Simulation summary

- Al2Ni8O11 [P-3m1, #164], (0001)-oriented surface: r2SCAN+U surface energy 0.09 J m-2
- CdInAsTe [Pmn21]: r2SCAN atomic volume 31.6 Å³/atom
- Be3CdSe4 [Pna21, #33]: r2SCAN+rVV10 elastic shear modulus 40 GPa, tensile modulus 101 GPa
- Zr4Sc8Cs3O8N8 [P321, #150]: r2SCAN E_f -2.58 eV/atom
- Cu6Sn5 [C2/m]: PBEsol magnetic moment 0.00 μ_B/atom
- (CH4)2(S6) [P-3, #147]: r2SCAN+rVV10 calculated density 1.60 g cm⁻³, decomposition energy (negative if stable) 25 meV/atom, E_coh 3.42 eV/atom
- Zr2N2Te [P42/nmc, #137]: r2SCAN E_f -1.65 eV/atom
- LaF3 [P63/mmc, #194]: HSE06 calculated VBM–CBM gap 7.90 eV [observed: LaF3 (P-3c1): band gap 9.7 eV]